Within r2SCAN meta-GGA, K5Mo3Re8O31 (potassium molybdenum rhenium oxide) (Amm2) is found to have a V/N of 12.3 Å3/atom.
Ba2Eu2Cu2Ti2O11 (P4/mmm) was studied in r2SCAN meta-GGA (remark: the magnetic order is undecided), where its highest magnetic moment on any atom equals 6.32 Bohr magnetons, its μ_0M_s equals 0.58 T and its absolute spin polarisation at the Fermi level equals 79 %.